DFT results

* clean Co(0001), reaction H2 → H* + H* (dissociative adsorption), cell cross-section 0.84 nm² parallel to the surface: r2SCAN+rVV10 Bader charge of the reacting Co atom at the transition state -0.07 e
* wurtzite CoO(0001) with 5.7 bridging OH per nm² (a model of cobalt's native oxide), reaction pyridine → C5H4N* + H* (by C-H scission), 1.40 nm² cell: r2SCAN+rVV10 (remark: other bonds change too) Bader charge of the reacting Co atom at the transition state 1.22 e, Bader charge of the reacting O atom at the transition state -1.21 e, Bader charge of the reacting C atom at the transition state 0.16 e, Bader charge of the reacting H atom at the transition state 0.43 e